r²SCAN-D4/SMD//B3LYP-D4 gives the cleavage of the Y–O bond by aqueous F⁻ in the YF<sub>2</sub>(H<sub>2</sub>O)-OY(OH)<sub>2</sub>(H<sub>2</sub>O) cluster model of Y<sub>2</sub>O<sub>3</sub> (3 further explicit waters, etchant at 1 mol/L, a path on which the metal first binds the new group) (remark: this method missed its lab check; includes the metal's uptake of water; the metal may hold too few waters; forms with a further bridge, which can be much lower, were left out) a Gibbs free energy change from the separated reactants to the product complex at 25 °C of -60.0 kJ/mol.
PBEsol predicts that C at the Σ9 (221)[1-10] symmetric tilt grain boundary in fcc Rh (one solute atom per 0.87 nm²) (remark: the same calculation in r2SCAN missed its lab check) has a segregation energy from interstitial solution in bulk rhodium to the energetically most favourable site (negative if bound) of -0.65 eV.
CCSD(T) with measured sublimation enthalpies predicts that the reaction MoF5(g) + 5/4 N2H4(g) → Mo(s) + 5/4 N2(g) + 5 HF(g) has a ΔH(298 K) of reaction of -2.34 eV.
optB88-vdW//r²SCAN+rVV10 predicts that the reaction [C4H9O3P]H* + Hf(NMe2)4 → [C4H9O3P]Hf(NMe2)3* + HNMe2 (Hf(NMe2)4 = tetrakis(dimethylamido)hafnium) at a full inhibitor layer of butylphosphonic acid (bound by BuPO3H2 + OH* → PC4H10O3* + H2O; 3.3 per nm²), less one molecule per cell, on a-HfO<sub>2</sub> slab with 6.7 surface OH per nm² (1.19 nm² cell) (remark: not checked against measurements; from a constrained structure, not a true saddle; one patch of a glass that a learned potential made; the top may be a constrained point on the way into the layer; the true top may be higher) has a TS energy relative to separated reactants of -0.71 eV and an activation barrier from the adsorbed state of 0.57 eV.
rev-vdW-DF2 predicts that interstitial hydrogen just below the copper (111) surface (the most weakly bound atom of an adsorbed layer of 9.9 H atoms/nm² (5 per cell), with the others left on the surface, most stable site up to 2.15 Å deep) has a ν<sub>min</sub>(H) (lowest of 3 modes, fixed host) of 637 cm⁻¹, a ν<sub>mid</sub>(H) (middle of 3 modes, fixed host) of 652 cm⁻¹ and a frozen-host frequency of the hardest of the three vibrational modes of the hydrogen atom of 784 cm⁻¹.
rev-vdW-DF2//r²SCAN+rVV10 predicts that bis(ethylbenzene)molybdenum adsorbed on a full inhibitor layer of (dimethylamino)trimethylsilane (bound by SiMe3(NMe2) + H* → SiC3H9* + C2H7N; 2.7 per nm²) on amorphous Al2O3 with 7.2 OH per nm² (1.11 nm² cell) (remark: not checked against measurements; crowded by its periodic images; one patch of a glass that a learned potential made; the slab has a lower form) has an energy change on adsorption of the intact molecule (negative if bound) of -0.76 eV.
rev-vdW-DF2 predicts that P substituting for one Al atom at a depth of 4.4 Å in Al/Ir-terminated IrAl(110) (remark: this method missed its lab check on pure metals) has a ΔE for host + PH<sub>3</sub>(g) → host with P in place of one Al + 3/2 H<sub>2</sub>(g) + Al(s) of 2.43 eV.
PBE0-D3(BJ) gives the gas-phase reaction Pt(EtCp)Me3 → Pt(EtCp)Me2 + Me (remark: not checked against measurements) a reaction enthalpy for bond cleavage at 298 K of 211.6 kJ/mol and an entropy of reaction, ΔS<sub>rxn</sub> (T = 298 K, P = 1 bar) of 178 J/(mol K).
HSE06 on r²SCAN geometries gives an O atom (bonded to 4 Zn; 3.24 Å from the defect) at interstitial H (charge +1; as a hydroxyl; nearest metals Zn at 2.3 Å, Zn at 2.5 Å, In at 2.6 Å, Zn at 2.9 Å and In at 2.9 Å) in In-Zn-O in the amorphous phase (In:Zn at. ratio 1:1) (remark: such values missed their lab check; a learned potential made the glass; the sign means little, as η is near 1) an oxygen-17 quadrupolar coupling C_Q of 2.02 MHz.
LC-ωPBE predicts that three-coordinated Si defect (2 × Si, 1 × O neighbors) near the interface of Si(001) with SiO<sub>2</sub> (1.2 Å into the Si from interface 1, total charge 0, reaction: Si• + H2 → Si-H + H) (remark: one path at one site in one model; the released atom ends up bonded, not free; the same calculation in HSE06 missed its lab check) has a forward activation energy of 0.90 eV, an activation energy for the reverse reaction, E<sub>a</sub>,r of 1.42 eV and an energy of reaction (final minus initial state) of -0.52 eV.
scalar-relativistic r²SCAN gives a neutral Al atom interacting with a neutral Ar atom in vacuum (lowest electronic state found, spin-unrestricted) a ⟨S²⟩ at 0.125 Å of 0.75, a ⟨S²⟩ at 0.15 Å of 0.75, a ⟨S²⟩ at 0.2 Å of 0.75, a ⟨S²⟩ at 0.25 Å of 0.75, a ⟨S²⟩ at 0.3 Å of 0.75 and a ⟨S²⟩ at 0.35 Å of 0.75.
rev-vdW-DF2 predicts that the band of the symmetric N-H stretch of weakly hydrogen-bonded NH2 bonded to Si (one mode per cell) at the reacting site before the step N-H* + SiMe3(NMe2) → N-SiMe3* + HNMe2 on α-cristobalite SiO2(101) with 4.9 NH2 per nm² (1.6 nm² cell) (remark: one of several forms of this termination) has an average length of the bonds undergoing the stretching vibration of 1.026 Å.
PBEsol predicts that B19 AuCd (space group Pmma) (remark: not checked against measurements) has a product of bulk resistivity and electron mean free path for current along a, with constant mean free path of 8.61 ×10⁻¹⁶ Ω m², a ρ₀λ product along b (constant mean free path approximation) of 8.89 ×10⁻¹⁶ Ω m², a (ρ₀λ)_c, constant mean free path of 9.60 ×10⁻¹⁶ Ω m² and a ρλ averaged over directions at constant λ of 9.02 ×10⁻¹⁶ Ω m².
r²SCAN+rVV10 predicts that monoclinic ZrO<sub>2</sub>, space group P21/c (clamped to the polar phase's (001) plane at -1% biaxial strain, in its own lowest orientation) (remark: not checked against measurements) has a total energy difference with respect to the Pca2_1 ferroelectric film of -27.6 meV per formula unit.
optB88-vdW//r²SCAN+rVV10 predicts that the reaction Hf(NMe2)4 → Hf(NMe2)3* + NMe2* (Hf(NMe2)4 = tetrakis(dimethylamido)hafnium) at a full inhibitor layer of thiophene (bound by thiophene → C4H4S*; 2.7 per nm²) on W(110) (clean surface) (1.48 nm² cell) (remark: not checked against measurements) has a TS energy relative to separated reactants of 0.49 eV, an activation barrier from the adsorbed state of 1.63 eV and a change in transition-state energy due to the inhibitor (inhibited − uninhibited, most favorable site on each) of 3.45 eV.
r²SCAN + transition-state theory with a kT/h prefactor predicts that near-interface oxygen vacancy in a-Al<sub>2</sub>O<sub>3</sub>/a-InGaZn<sub>4</sub>O<sub>7</sub> (0.2 Å into the amorphous InGaZn4O7 from interface 2, total charge +2, reaction: H in the O vacancy + H on a nearby anion → the vacancy + H2) (remark: one path at one site in one model; not checked against measurements) has a log10 k<sub>f</sub> (k<sub>f</sub> in s⁻¹, ZPE-corrected) at 125 °C of 5.1, a log10 k<sub>f</sub> (k<sub>f</sub> in s⁻¹, ZPE-corrected) at 400 °C of 8.5, a log10(k<sub>reverse</sub> [s⁻¹]) at 125 °C, incl. ZPE of 1.9 and a log10(k<sub>reverse</sub> [s⁻¹]) at 400 °C, incl. ZPE of 6.6.
r²SCAN+rVV10 gives a substrate-free GeO<sub>2</sub> film (tetragonal rutile, P42/mnm) with (101) orientation and 6 layers of cations (2×1 cell, with 5 H2O taken up on each face per 46 Å² cell) (remark: not checked against measurements; some molecules are loosely bound and turn easily; sensitive to the arrangement of H; the k-mesh can miss a band edge) an electron affinity measured from the bulk E<sub>C</sub> to the mean of the two surface vacuum levels of 4.49 eV.
HSE06 gives the complex formed by a substitutional Se impurity and the H interstitial in diamond cubic Si (space group Fd-3m) (net spin 0 μB at charge +1 and 1 μB at charge 0) (remark: depends on the cell's size; such values missed their lab check) an emission FWHM at 0 K for hole capture in charge state 0 of 0.07 eV.
HISS gives a-In-Ga-Zn-O (In:Ga:Zn = 10:1:1) containing an O_i defect (at a site where it rests at charge 0 as a peroxide ion, with O bonded to In at 2.18 Å, In at 2.26 Å, and O bonded to In at 2.16 Å, In at 2.22 Å, Fermi level at the conduction band minimum, against ½O2) (remark: a learned potential made the glass; not checked against measurements, and a related check on crystals missed; a single hole may be bound too weakly; one site in one model) a formation energy in charge state -1 of 0.50 eV.
HSE06 on r²SCAN geometries predicts that slip by 1/2[1-10] on (111) in InP (space group F-43m) (in the glide set) (remark: not checked against measurements; the cell has little or no gap) has a γ<sub>usf</sub> with in-plane atomic positions held fixed and relaxation along the plane normal of 3344 mJ/m².
transition-state theory with Eckart tunneling on ωB97M-V//ωB97X-D3(BJ) gives the gas-phase reaction Si(CH3)3(NHSi(CH3)3) + cyclo[OSiH2OSiH2OSiH2OSiH2] → Si(CH3)3(NHSiH2OSiH2OSiH2OSiH2OSi(CH3)3) (second reactant: a molecular model of a siloxane ring of four Si; surface modeled: silica) (remark: not checked against measurements) a base-10 logarithm of the high-pressure-limit probability of reaction per collision at 100 °C of -24.5, a base-10 logarithm of the high-pressure-limit probability of reaction per collision at 200 °C of -21.1, a base-10 logarithm of the high-pressure-limit probability of reaction per collision at 300 °C of -18.9 and a base-10 logarithm of the high-pressure-limit probability of reaction per collision at 400 °C of -17.2.
r2SCAN predicts that a Ga atom (bonded to 4 O; 2.73 Å from the defect) at an O vacancy (charge +2; the missing O was bonded to 2 Ga and 1 Zn; nearest metals Ga at 1.8 Å, Zn at 2.0 Å, Ga at 2.7 Å, Zn at 3.0 Å and Zn at 3.5 Å) in amorphous In-Ga-Zn-O (In:Ga:Zn = 1:3:6) (remark: not checked against measurements; a learned potential made the glass; includes a lasting rearrangement of the glass; without the cell's charged background, about 0.2 eV higher per unit of positive charge; with the core hole its sign may differ) has a Ga 1s BE shift (initial state only) vs. mean Ga BE of the defect-free film of 0.00 eV and a Ga 1s BE shift (initial state only, same atom, defective minus pristine) of 0.05 eV.
r²SCAN+rVV10//rev-vdW-DF2 predicts that the reaction Ta(CH3CH(CH2)CH3)(CH3)3Cl* + H* → Ta(CH3)3Cl* + CH3CH(CH3)CH3* on Al-terminated Al3Ta(110) (remark: this method puts whole depositions too far uphill) has an energy change of the surface reaction, each species adsorbed on its own of -1.75 eV.
LDA gives HfO<sub>2</sub> in the polar orthorhombic Pca2₁ phase with Al on 12.5% of the cation sublattice, layered by filling adjacent cation planes ⊥ b in turn, and charge-compensating vacancies on 3.12% of O sites (stress-free, Hf28Al4O62 cell, uniform polarization reversal with oxygen crossing the cation planes, through Pbcm) (remark: the same calculation in r2SCAN+rVV10 missed its lab check; real films switch at far lower fields) an intrinsic coercive field from max. dE/dP along the path, forward switching of 17.7 MV/cm and a backward-switching intrinsic E<sub>c</sub>, from the steepest gradient of the energy–polarization path of 29.0 MV/cm.
HSE06 (relaxed in HSE06) gives one F atom replacing one O atom in a-InGaZnO<sub>4</sub> (at an O site originally bonded to Ga at 1.92 Å, Zn at 1.94 Å, Zn at 1.99 Å, Zn at 2.06 Å) (remark: a learned potential made the glass; not checked against measurements; one site in one model) an incorporation energy of ½F<sub>2</sub> into the O vacancy (initial charge 0, final charge +1, Fermi energy at the CBM, negative if exothermic) of -4.26 eV and an incorporation energy of ½F<sub>2</sub> into the O vacancy (initial charge +2, final charge +1, Fermi energy at the CBM, negative if exothermic) of -4.82 eV.
LDA predicts that (La, Al) co-substituted perovskite CaTiO<sub>3</sub> (3 La on Ca sites and 3 Al on Ti sites per 8 formula units) (one quasi-random cell, stress-free, space group P1, pseudocubic axes a ≤ b ≤ c) (remark: not checked against measurements; the perovskite cell's tilts and polarity may come from its cation order; includes local shifts around the defects) has a polar displacement parallel to a averaged over titanium sites of 0.000 Å, a mean Ti polar displacement ⟨u<sub>b</sub>⟩ of 0.016 Å and a site-averaged Ti polar displacement δ<sub>c</sub> of 0.043 Å.
RPBE gives an O vacancy near the interface of amorphous SiO2 on amorphous InGaZnO4 (model 2) (5.4 Å into the amorphous SiO2 from interface 1, total charge 0, reaction: Si-Si + H2O → Si-OH + H-Si) (remark: one path at one site in one model; may include a change elsewhere in the stack; not checked against measurements) a forward activation energy of 2.19 eV, an activation energy for the reverse reaction, E<sub>a</sub>,r of 1.99 eV and an energy of reaction (final minus initial state) of 0.19 eV.
HSE06 predicts that the complex formed by Si-site P and the C self-interstitial in 4H-SiC (4H polytype, charge 0, spin 1/2, on the hexagonal site of Si, about Cs symmetry, nucleus: Si with 5 C at 1.86 to 2.21 Å, 2.21 Å from the atom with the most spin, mean of 2 alike) has a ∫(ρ↑ − ρ↓) dV over the atom's Voronoi cell of 0.034 electrons, a PAW-sphere s spin population of the atom of 0.005 electrons, a p-orbital spin population in the atom's PAW sphere of 0.003 electrons and an integrated d spin density inside the atomic PAW sphere of 0.013 electrons.
ωB97M-V//ωB97X-D3(BJ) predicts that the gas-phase dissociative electron attachment e⁻ + ZrF4(CO) → ZrF3(CO) + F⁻ (remark: not checked against measurements) has a 0 K thermochemical limit for the reaction of 3.17 eV.
scalar-relativistic PBE0 gives a neutral Be atom interacting with a neutral Ar atom in vacuum (lowest electronic state found, head-on collision, by centre-of-mass energy) (remark: not checked against measurements) a r<sub>min</sub>(E = 1 eV) of 2.100 Å, a r<sub>min</sub>(E = 3 eV) of 1.617 Å, a r<sub>min</sub>(E = 10 eV) of 1.260 Å, a r<sub>min</sub>(E = 30 eV) of 0.994 Å, a r<sub>min</sub>(E = 100 eV) of 0.696 Å and a r<sub>min</sub>(E = 300 eV) of 0.4515 Å.
PBEsol (partly with r²SCAN force constants) + T-matrix and Boltzmann transport predicts that Ta on B's site in zinc-blende BP (space group F-43m) (charge +2, Ta relaxed off the site, no free-carrier scattering, 1e20 defects/cm³) (remark: the same calculation in r2SCAN missed its lab check on dopants that give free carriers; from a small supercell, whose images affect the defect strongly) has a κ<sub>lat</sub> at room temperature with boundary scattering (L = 20 nm) of 22.9 W m-1 K-1, a κ<sub>lat</sub> at room temperature with boundary scattering (L = 100 nm) of 43.9 W m-1 K-1 and a κ<sub>lat</sub> at room temperature with boundary scattering (L = 1000 nm) of 61.8 W m-1 K-1.
r²SCAN+rVV10//rev-vdW-DF2 gives CoI2 adsorbed on Co(0001) (remark: the same calculation in rev-vdW-DF2 missed its lab check) an adsorption energy E<sub>ads</sub> (negative = bound) of -4.14 eV and a formation energy (reference species: Co(s), HI(g), H<sub>2</sub>(g)) of -3.63 eV.